W4S5Se3 (Pm), +3% biaxial strain in the (001) plane
functional: GFN1-xTB (tight binding)
remark: doubtful: it relaxed to a cell whose proportions differ from the given one's by over 8%
atomic volume: 19 A^3/atom

HfCo₂NiSi₄ (Pm)
functional: PBEsol
atomic volume: 13 A^3/atom

Cu₂CN₂ (I4/mmm), ε_biax = -1.5% in the (100) plane
functional: MACE-MPA-0 (machine-learned potential)
atomic volume: 12 A^3/atom

Co2GeS2Se (P21), +2.4% biaxial strain in the (010) plane
functional: PBEsol
atomic volume: 15 A^3/atom